PBE gives the (001) surface of TiMo2Si6 (C222) (13.0 Å film) a surface energy of 2.07 J/m².

PBE gives a rocksalt HfN(110) slab (Fm3̄m) (12.7 Å film) (remark: doubtful: it includes the strain energy of another functional's geometry) a surface energy of 2.65 J/m².